Computed values

ZrFe4B4 in P42/nmc
functional: r²SCAN
interband part of Im ε(ω) at a photon energy of 0.5 eV: 57
interband part of Im ε(ω) at a photon energy of 0.75 eV: 42
interband part of Im ε(ω) at a photon energy of 1 eV: 42
interband part of Im ε(ω) at a photon energy of 1.25 eV: 33
interband part of Im ε(ω) at a photon energy of 1.5 eV: 32
interband part of Im ε(ω) at a photon energy of 2 eV: 25